First-principles data

alarsite (AlAsO4) by PBEsol => calculated E_g 3.97 eV
GaIn3N6Sc2 [P4mm, no. 99], ε_[001] = -1.2%, uniaxial by PBE (remark: doubtful: the gap is so narrow that the bands may be crossed or inverted) => calculated E_g 0.12 eV
MnPd [R-3m, no. 166] by LDA (remark: not the ground state) => calculated E_g 0.00 eV; vs measured: MnPd (P4/mmm): band gap = 0 eV (metallic, no gap)
BaCdF4 [R-3m, no. 166] by r2SCAN0 => calculated E_g 7.19 eV
AlAs2In [P3m1, no. 156] by PBE => calculated E_g 0.37 eV
BiPb2S6Ta [C2/m, no. 12] by LDA => calculated E_g 0.39 eV
marcasite-type FeSe2, ε_[001] = +1.5%, uniaxial by GW (G0W0 from PBE) (remark: doubtful) => calculated E_g 0.54 eV; vs measured: unstrained FeSe2 (orthorhombic, Pnnm): band gap = 1.0 eV
Fe7Ni [Im-3m], -1.6% biaxial strain in the (111) plane by PBE => calculated E_g 0.00 eV